Computed values

amorphous In-Zn oxide (In:Zn = 2:1), In atom (with a share of the trapped electrons; neighbours O at 2.13, 2.17, 2.29 and 2.42 Å; nearest metal Zn at 2.65 Å; 2.53 Å from the defect) at interstitial H (charge -1; as a hydroxyl; nearest metals In at 2.5 Å, Zn at 2.6 Å, In at 2.7 Å, In at 2.9 Å and In at 2.9 Å); HSE06 ΔSCF on r2SCAN geometries (remark: not checked against measurements; a learned potential made the glass; it may ionize in a larger cell; metals trap two of the electrons, and in HSE06 such forms are almost never as stable as charge +1; includes a lasting rearrangement of the glass; without the cell's charged background, about 0.2 eV higher per unit of positive charge); core-level In 3d binding-energy shift (relative to its element's mean in the defect-free film) -0.32 eV
GaInO4Zn (P2/m), Zn-on-Ga antisite adjacent to Sn replacing In, Ga and Zn ordered in rows, charge +1, spin 1/2, on the In site with 6 O at a mean 2.19 Å, about Cs symmetry, nucleus: Zn with 5 O at 1.96 to 2.19 Å, 2.07 Å from the atom with the most spin, mean of 2 alike; hybrid DFT (HSE06) (remark: the isotropic part lacks core polarization); principal ⁶⁷Zn hyperfine value (smallest in size) -10.6 MHz; principal ⁶⁷Zn hyperfine value (middle in size) -11.2 MHz; principal ⁶⁷Zn hyperfine value (largest in size) -12.6 MHz
polar orthorhombic (Pca21) Hf0.5Zr0.5O2 with Mg on 3.12% of the cation sites and compensating vacancies on 1.56% of the O sites, (001) film at -2% biaxial strain, one quasi-random Zr16Hf15MgO63 cell, single domain, axis 1 the long one and 3 along the polarization as counted from fluorite; DFT (r2SCAN) (remark: not checked against measurements); piezoelectric constant e31 -0.72 C/m²; piezoelectric constant e32 -1.60 C/m²; piezoelectric constant e15 -0.04 C/m²; piezoelectric constant e24 0.82 C/m²
reactant complex of the gas-phase abstraction Ru(PhEt)(chd) + OH → Ru(cyclo[C(CHCH3)CHCHCHCHCH])(chd) + H2O, doublet; PhEt: ethylbenzene, chd: 1,3-cyclohexadiene; r2SCAN-D4//ωB97X-D3(BJ) (remark: not checked against measurements); enthalpy at 298 K relative to the separated reactants -147.0 kJ/mol
gaseous PtOBr⁺, triplet, cation of: bromooxoplatinum; ωB97M-V//ωB97X-D3(BJ); electronic energy of the quintet relative to the triplet 0.52 eV
bare Ru(0001) surface, Ru atom (in C9H9O3Ru; bonded to 7 C) of the adsorbed product of the step Ru(dmbd)(CO)3 → C9H9O3Ru* + H* (Ru(dmbd)(CO)3 dissociates at a C-H bond of one of the diene's methyls; dmbd = 2,3-dimethylbutadiene), at a coverage of 0.99/nm²; r2SCAN+rVV10 (remark: the product may have lower forms); shortest bond length Ru-C 1.90 Å; longest bond length Ru-C 2.39 Å; height above the adsorbate-free surface's top heavy atom 4.2 Å
NZr (Fm-3m); PBEsol + non-self-consistent spin-orbit coupling on rescaled r2SCAN geometries (remark: not checked against measurements); bulk ballistic conductance per area at 300 K (along [011]) 1.14 ×10¹⁵ S/m²
Al3Ni2Y (P6/mmm); DFT (r2SCAN); lattice constant a 8.978 Å; lattice constant c 4.045 Å; vs experimental value: a = 9.02, c = 4.07 Å (HoNi2.6Ga2.4 type)
ligand redistribution CrO2Cl2(g) + Si2H6(g) → CrH(O)2Cl(g) + SiH3SiH2Cl(g); ωB97X-D3(BJ); activation entropy at 298 K and 1 bar (from separated reactants, singlet path) -151.9 J/(mol K); zero-point contribution to the activation enthalpy (from separated reactants, singlet path) 3.4 kJ/mol
gas-phase ligand exchange AlH(CH3)2 + AlH3 → AlH2(CH3) + AlH2(CH3); ωB97X-D3(BJ); reaction entropy at 298 K and 1 bar 15.9 J/(mol K); zero-point contribution to the reaction enthalpy 1.0 kJ/mol
4H-CSi, Y replacing Si, 4H polytype, charge 0, spin 1/2, on the quasi-cubic site of Si, about Cs symmetry, nucleus: Si with 4 C at 1.86 to 1.91 Å, 1.88 Å from the atom with the most spin, mean of 3 alike; r2SCAN on HSE06 geometries; net spin on the atom (in its Voronoi cell) -0.001 electrons
Be + F system (two neutral atoms in free space), head-on impact, CM-frame energies, lowest electronic state obtained; scalar-relativistic CCSD(T) (remark: not checked against measurements); distance of closest approach (at 1 eV) 0.970 Å; distance of closest approach (at 3 eV) 0.936 Å; distance of closest approach (at 10 eV) 0.853 Å; distance of closest approach (at 30 eV) 0.727 Å; distance of closest approach (at 100 eV) 0.538 Å; distance of closest approach (at 300 eV) 0.3344 Å